{"compound": "orthorhombic ordered CuIn0.5Al0.5O2", "space_group": "Pmma", "system": "neutral indium vacancy (VIn), 32-atom cell, μ_i = μ_i(pure element)", "method": "r²SCAN+D3(BJ)-ATM", "remark": "doubtful: it includes the strain energy of another functional's geometry", "formation energy E_f [eV]": 5.9}
{"compound": "orthorhombic VPd2(100) slab", "space_group": "Immm", "system": "12.1 Å thick film", "method": "HSE06", "density of electronic states g(E) within roughly 0.2 eV on either side of the Fermi level [states/eV per atom]": 0.573}
{"compound": "YVO3", "space_group": "Pnma", "system": "(100) surface, 11.2 Å film", "method": "HSE06", "surface energy per unit area [J m⁻²]": 1.4}
{"compound": "hexagonal TiVC2(11-20) slab", "space_group": "P63/mmc", "system": "7.4 Å thick film", "method": "r2SCAN", "calculated E_gap [eV]": 0.0}